ωB97X-D3(BJ) predicts that the gas-phase insertion Mo((CH3)3CN)2Cl2 + SiH2 → Mo((CH3)3CN)2(SiH2Cl)Cl has a Hirshfeld charge of the molybdenum atom in the product of 0.59 e and a Hirshfeld charge of the silicon atom in the product of 0.17 e.